PBEsol on HSE06 geometries predicts that a Be substitutional on B neighboring a Be substitutional on B (Be_B–Be_B) in h-boron nitride (in the -1 charge state with spin 1/2, roughly C2 point symmetry, at the measured lattice) has a total spin population on the B atoms of 0.04 electrons, a total spin population on the Be atoms of 0.04 electrons and a total spin population on the N atoms of 0.92 electrons.